With PET-OMAD-S (machine-learned potential), we obtain for BSi2P (I-42d) a Hill shear modulus of 83.99 GPa, a Hill-averaged Young's modulus of 203.7 GPa, a second-order elastic constant C11 of 203.4 GPa, a second-order elastic constant C12 of 77.08 GPa, a second-order elastic constant C13 of 76.26 GPa and a second-order elastic constant C33 of 198.1 GPa.
With PET-OMAD-S (machine-learned potential), we obtain for SrCuZnGa2 (I-4m2) a Hill shear modulus of 27.03 GPa, a Hill-averaged Young's modulus of 70.52 GPa, a second-order elastic constant C11 of 121.5 GPa, a second-order elastic constant C12 of 13.16 GPa, a second-order elastic constant C13 of 44.17 GPa and a second-order elastic constant C33 of 95.21 GPa.
Calculations on LaAgO (P4/nmm) with PBEsol yield a Hill shear modulus of 23.95 GPa, a Hill-averaged Young's modulus of 64.16 GPa, a second-order elastic constant C11 of 113.4 GPa, a second-order elastic constant C12 of 47.03 GPa, a second-order elastic constant C13 of 46.27 GPa and a second-order elastic constant C33 of 94.92 GPa.
With PET-OMAD-S (machine-learned potential), we obtain for CaAg2SiS3Se (P1) a Hill shear modulus of 16.17 GPa, a Hill-averaged Young's modulus of 43.40 GPa, a Poisson's ratio (Hill) of 0.342, a longitudinal wave velocity of the polycrystalline aggregate of 3.871 km s⁻¹, a polycrystalline transverse sound velocity of 1.895 km s⁻¹ and a Debye temperature from elastic constants of 229.1 K.